Calculated properties

formula  case  functional  remark  defect charge state with E_F aligned to the electrode Fermi level [e]  number of electrons donated to the metal gate by the defect, Bader partitioning  length of the shortest bond formed by the Al atom, with O [Å]  Bader effective charge of the Al atom (negative = electrons gained) [e]
Al_Hf in the Mo(110)/m-HfO2(010)/Mo(110) stack  7-fold O-coordinated site in m-HfO2, 5.5 Å from the electrode's outermost plane at interface 1, 9.4×10¹³ cm⁻²  HSE06  one site in one model  -1  -0.23  1.850  2.59